DFT-r2SCAN predicts that GaMo2ReO8 in Cm, no. 8 has a magnetization M of 0.0 μB/atom.
DFT-PBEsol predicts that Ti5ReOs4 in R-3m has a phonon-limited resistivity along the most conductive direction at 300 K, including spin-orbit coupling of 7.36 μΩ·cm, a maximum-to-minimum directional resistivity ratio including the spin-orbit interaction of 1.14, a Ziman electron-phonon resistivity at 77 K with SOC of 0.90 μΩ·cm, a phonon-limited TCR at 300 K with SOC of 0.384 % per K, a Drude relaxation time at 300 K with spin-orbit coupling of 31.4 fs and a plasma frequency (PBEsol+SOC) of 4.51 eV.
an optimally tuned hybrid (PBE-based) predicts that tetragonal hafnium(IV) oxide has an optimally tuned α_SR of 26.3 % and a spatial spread of the Wannier orbital on which the hybrid functional is tuned of 1.15 Å².
DFT-r2SCAN predicts that AgAuSiSe3 in Cc, no. 9 has a G-modulus of 14 GPa and an elastic modulus (E) of 35 GPa.
DFT-r2SCAN gives Cu4Ga3 in R3m a K_0 of 118 GPa.
DFT-r2SCAN predicts that Cu2B2SeS3 in C2, no. 5 has a ρ_calc of 4.57 g/cc, an energy above the convex hull of competing phases of 21 meV/atom and an atomisation energy per atom of 4.31 eV atom⁻¹.
ensemble Monte Carlo (on r2SCAN's valleys corrected by HSE06) gives ZnSnP2 in P-4m2 (bands: hse06, direction: fastest, kelvin: 300, field: 20, length: 50) an electron v_d,max of 1.51 10⁷ cm/s, an electric field to reach 90% of the maximum electron drift velocity of 15 kV/cm, a drop in electron drift velocity from its peak to its value at twice the peak field of 16 %, a v_drift (electrons, F = 20 kV/cm) of 1.50 10⁷ cm/s, an ensemble-averaged electron energy at a field strength of 20 kV/cm of 0.134 eV and an electron v_avg from x = 0 to 50 nm under an applied field of 20 kV/cm of 1.26 10⁷ cm/s.
strained cells' stresses (r2SCAN+rVV10) gives ordered Ga0.25Al0.75Sb in P-43m, no. 215 an AMSET input longitudinal modulus of 101 GPa.
DFT-r2SCAN predicts that YMg(CN2)N in R3m, no. 160 has a mean atomic volume of 13 A^3/atom.
DFT-r2SCAN gives CdMn5Al4As4Se6 in R3m, no. 160 a ρ_calc of 4.33 g/cc, an energy above the convex hull of competing phases of 21 meV/atom and an atomisation energy per atom of 3.69 eV atom⁻¹.
DFT-r2SCAN gives LuAgMgTe3 in P6_3mc, no. 186 (temperature: 300) a κ_L along the highest-κ direction at 300 K (r2SCAN, BTE) of 1.15 W m-1 K-1, an average LTC at 300 K excluding isotope scattering, from r2SCAN Boltzmann transport calculations of 1.01 W m-1 K-1, a r2SCAN BTE 4ph share of heat-carrying phonon scattering at T = 300 K of 30.5 %, a phonon mean-free-path at a normalised accumulated thermal conductivity of 0.5 at 300 K (Peierls–Boltzmann equation, r²SCAN) of 43.8 nm, a phononic thermal conductivity κ_ph parallel to the crystallographic a axis at 300 K from the BTE at the r2SCAN level of 1.15 W m-1 K-1 and a κ_L along b at 300 K (r2SCAN, phonon BTE) of 1.15 W m-1 K-1.
DFT-PBEsol gives Li2HfPt2Ag in P4/mmm, no. 123 a G-modulus of 43 GPa and an elastic modulus (E) of 114 GPa.
r2SCAN+U predicts that GdCuO2 in R-3m, no. 166 has a ΔE_f of -2.6 eV atom⁻¹.
DFT-r2SCAN predicts that Ca2CuN in Cmcm has a ΔE_f of -0.6 eV atom⁻¹.
DFT-HSE06 gives Bi4ZnSi3O13 in P6_3, no. 173 a computed direct band gap of 4.90 eV.
r2SCAN's bands fitted to HSE06's (with spin-orbit coupling) gives SnGeSeS in Pmc2_1, no. 26 an electronic band gap used (HSE06 hybrid functional, spin-orbit effects included) of 0.78 eV.
Boltzmann equation in r2SCAN+U gives BaCr2VO6 in C2/m, no. 12 a wave-like tunneling fraction of the lattice thermal conductivity at 300 K from the Boltzmann transport equation with r2SCAN+U of 3.75 % and a mean relative phonon linewidth at 300 K (r2SCAN+U) of 1.3 %.
DFT-r2SCAN predicts that Zr5Al3 in P-3m1, no. 164 has a magnetization M of 0.0 μB/atom.
DFT-r2SCAN gives the (111) surface plane of ScTi2Ru3 in P4/mmm, no. 123 a WF of 4.0 eV.
DFT-r2SCAN predicts that the (110) surface of HgAs2 in I4122 has an E_surf of 0.3 J/m2.
r2SCAN+rVV10 predicts that the (110) surface plane of Te7S2 in C2, no. 5 has an E_surf of 0.2 J/m2.
DFT-r2SCAN predicts that HgAl2SiSb4 in I-4 has a mean atomic volume of 30 A^3/atom.
HSE06, of the electrons alone, at long wavelengths predicts that MgBe2Al2N4 in P-3m1, no. 164 has a birefringence magnitude of 0.070 and an index of refraction of 2.113.
DFT-HSE06 predicts that MgIn2SnO6 in Ibca, no. 73 has a mean atomic volume of 12 A^3/atom.